Calculated properties

compound	case	method	remark	change in the electron barrier on polarization switching (pointing away from the electrode minus toward it) [eV]
a shorted capacitor of polar (Pca21) Hf0.5Zr0.5O2 (001) between Ti-ended TiN(111) electrodes	8 cation planes thick, ordered alloy, rock-salt TiN strained to fit the film, abrupt single-domain model, polarization counted from cubic fluorite, with 1/2 O added and 1/2 H added for each outermost cation at its top interface, at the bottom electrode	PBEsol on r2SCAN+rVV10 geometries	the same calculation in r2SCAN+rVV10 missed its lab check; includes any change in the interface's bonding	0.51